The (010) facet of MnGa$_{2}$O$_{4}$ [C2/m, No. 12] (4.5 Å thin film) was studied in HISS (remark: not the ground state), where its largest single-site spin moment (m$_{max}$) equals 4.476 Bohr magnetons.
Within LDA, a neutral Al vacancy (site 3 of 3) in Ga2Al5P7 [Imm2] (28-atom cell) is found to have a largest single-site spin moment (m$_{max}$) of 0.323 Bohr magnetons.
Within r2SCAN+rVV10, the (001) surface of MnO2 [Fd-3m] (4.0 Å film) (remark: not the ground state) is found to have a largest single-site spin moment (m$_{max}$) of 2.562 Bohr magnetons.
Within HISS, the (001) surface of Na2Li2IrO4 [C2/m] (12.0 Å film) is found to have a largest single-site spin moment (m$_{max}$) of 0.635 Bohr magnetons.
A Mo atom occupying a Mg lattice site (site 2 of 3) in β-Mg$_{2}$SiO$_{4}$ (1 of 16 replaced) was studied in r2SCAN (remark: doubtful: differences from other cells or methods may come from unequal k-meshes, smearings or other settings), where its largest single-site spin moment (m$_{max}$) equals 1.263 Bohr magnetons.
The (110) facet of Mn$_{2}$Ta$_{2}$O$_{7}$ [C2/m, No. 12] (10.5 Å thin film) was studied in MVS (remark: not the ground state), where its largest single-site spin moment (m$_{max}$) equals 4.552 Bohr magnetons.
Within HSE06, KNaLiNiO$_{2}$ [I$\bar{4}$m2, No. 119] is found to have a largest single-site spin moment (m$_{max}$) of 0.919 Bohr magnetons and an energy of mixing ΔE$_{mix}$ (reference states: KNa$_{2}$NiO$_{2}$ and KLi$_{2}$NiO$_{2}$, both in space group I4/mmm) of 35.17 meV/atom.
Ru$_{2}$Ag$_{3}$AuO$_{10}$ [Pmm2, No. 25] was studied in HSE06+D3(BJ) (remark: doubtful: a missing or small moment may come from starting with too little spin, or none), where its largest single-site spin moment (m$_{max}$) equals 0.000 Bohr magnetons.